Simulation summary

## baddeleyite-type HfO$_2$, complex formed by substitutional N on the O site and substitutional Nb on the Hf site, charge +1, spin 1/2, on the O site with 3 Hf at a mean 2.08 Å, about C1 symmetry, nucleus: Hf with 6 O at 2.04 to 2.24 Å and 1 N at 2.17 Å, 2.17 Å from the atom with the most spin
HSE06 results
remark: hardly checked against measurements for such a metal; this charge is never the stable one; the isotropic part lacks core polarization
¹⁷⁷Hf A-tensor eigenvalue of smallest magnitude: -15.8 MHz
intermediate-magnitude principal value of the ¹⁷⁷Hf hyperfine tensor: -18.4 MHz
¹⁷⁷Hf A-tensor eigenvalue of largest magnitude: -19.8 MHz